Formula & Symmetry & Case & Theory & Remark & Result \\
\hline
NaAu3ZrTe4 & P-42m, no. 111 & -2.4% equibiaxial strain in (100) & r2SCAN meta-GGA & - & m_h* (harmonic average over directions) 0.574 m_0; elastic strain energy 6.857 meV atom⁻¹; average in-plane stress (tensile positive) -1.516 GPa \\
Mg5ZnSe3Te3 & P3m1, no. 156 & +1.5% equibiaxial strain in (11-20) & r2SCAN meta-GGA & - & m_h* (harmonic average over directions) 0.390 m_0; elastic strain energy 2.924 meV atom⁻¹; average in-plane stress (tensile positive) 1.102 GPa \\
ordered Sb2Se0.5S0.5Te2 & Pm, no. 6 & - & r²SCAN+D3(BJ) & - & m_h* (harmonic average over directions) 0.202 m_0 \\
ordered WS0.75Se1.25 & Pm, no. 6 & -0.8% equibiaxial strain in (001) & GFN1-xTB (tight binding) & doubtful: it relaxed to a cell whose proportions differ from the given one's by over 8% & m_h* (harmonic average over directions) 0.772 m_0; elastic strain energy 1.576 meV atom⁻¹; average in-plane stress (tensile positive) -1.776 GPa \\
tetragonal CHN & I4mm & at 4 GPa & r²SCAN+rVV10 & doubtful & m_h* (harmonic average over directions) 1.835 m_0 \\
LaAlP2O6 & R-3m, no. 166 & pressure: 15 GPa & HSE06 hybrid DFT & doubtful & m_h* (harmonic average over directions) 1.642 m_0 \\
MgC2 & P42/mnm & -0.75% biaxial strain in the (110) plane & DFT (PBEsol) & - & m_h* (harmonic average over directions) 1.411 m_0; elastic strain energy 0.980 meV atom⁻¹; average in-plane stress (tensile positive) -1.617 GPa \\
Al4InGaP4As2 & Cm & - & r2SCAN meta-GGA & - & m_h* (harmonic average over directions) 0.294 m_0 \\
α-GeSe & - & ε_[010] = -0.75%, uniaxial & r2SCAN meta-GGA & - & m_h* (harmonic average over directions) 0.982 m_0 \\
Al2NbVO8 & Pmma, no. 51 & under biaxial strain of +2.4% in the (001) plane, other dimensions fixed & r2SCAN meta-GGA & - & m_h* (harmonic average over directions) 1.603 m_0 \\
RbCl2 & I4/mmm, no. 139 & under biaxial strain of +3% in the (110) plane, other dimensions fixed & AM05 & - & m_h* (harmonic average over directions) 2.598 m_0; elastic strain energy 4.518 meV atom⁻¹; average in-plane stress (tensile positive) 0.618 GPa \\
HSbTe2 & C2/m, no. 12 & - & SCAN & doubtful: the gap is so narrow that the bands may be inverted & m_h* (harmonic average over directions) 0.497 m_0 \\